Computed values

polar o-phase (Pca21) Hf0.5Zr0.5O2 (011) film with 8 layers of metal ions and vacuum on both sides, unpassivated surfaces, -3% equibiaxial strain, polar direction c, Hf and Zr ordered in alternate layers | r2SCAN on r2SCAN+rVV10 geometries (remark: not checked against measurements; includes the effect of the field from its faces' net charge; it may have no barrier to the lower form; only metastable) | surface excess energy per unit area, averaged over both sides and referenced to the equally strained crystal 2.087 J/m² | ΔE vs. unstrained bulk m-phase (P21/c) 716.0 meV per cation
polar o-phase (Pca21) HfO2 (001) film with 6 layers of metal ions and vacuum on both sides, polar axis: c, cell area: 26 Å², HF uptake: 1 per face per cell, face labels: as-cut polarization | LDA on r2SCAN+rVV10 geometries (remark: not checked against measurements; the film left that phase as it relaxed, and what it became depends on the search) | slab energy in excess of the bulk crystal and free HF at 0 K, divided by the total area of both surfaces 0.107 J/m² | energy above the monoclinic bulk (space group P21/c), with HF referenced to the free molecule at 0 K 77.7 meV per cation